First-principles data

rhombohedral C2 Hf3 N3 W2 (space group R3m, rhombohedral) | MACE-MPA-0 (machine-learned potential) | Voigt–Reuss–Hill shear modulus: 128.2 GPa | VRH Young's modulus: 333.0 GPa | second-order elastic constant C11: 458.0 GPa | second-order elastic constant C12: 189.9 GPa | second-order elastic constant C13: 186.0 GPa | second-order elastic constant C33: 446.2 GPa